Within transition-state theory on RPBE//r2SCAN+rVV10, the etch step (*O)3Si(OH) + H2O(g) → (*O)2Si(OH)2 + *OH (H2O breaking the Si-O back bond) on amorphous SiO2 with 2.1 OSiMe3 and 2.1 OH per nm² (at the Si that starts bonded to O at 1.60, O at 1.61, O at 1.62 and O at 1.65 Å, whose 1.65 Å bond breaks, 1.45 nm² cell) (remark: r2SCAN+rVV10 missed its lab check on barriers; a higher saddle may lie on the way; one patch of a glass that a learned potential made; one site of one small amorphous model) is found to have a log10 of the rate of crossing the barrier in s⁻¹ (from the gas at 1 Torr, per free site, 25 °C) of -22.2, a log10 of the rate of crossing the barrier in s⁻¹ (from the gas at 1 Torr, per free site, 250 °C) of -11.9 and a log10 of the rate of crossing the barrier in s⁻¹ (from the gas at 1 Torr, per free site, 600 °C) of -6.3.
The etch step (*Si)3Si• + NF3(g) → (*Si)3SiF + NF2(g) (the dangling bond taking F from NF3) on Si(111):H (1 H per top Si) (1.15 nm² cell) was studied in transition-state theory on rev-vdW-DF2//r2SCAN+rVV10 (remark: r2SCAN+rVV10 missed its lab check on barriers; semilocal DFT tends to lower or remove radicals' barriers), where its log10 of the rate of crossing the barrier in s⁻¹ (from the gas at 1 Torr, per free site, 25 °C) equals 4.2, its log10 of the rate of crossing the barrier in s⁻¹ (from the gas at 1 Torr, per free site, 250 °C) equals 3.7 and its log10 of the rate of crossing the barrier in s⁻¹ (from the gas at 1 Torr, per free site, 600 °C) equals 3.7.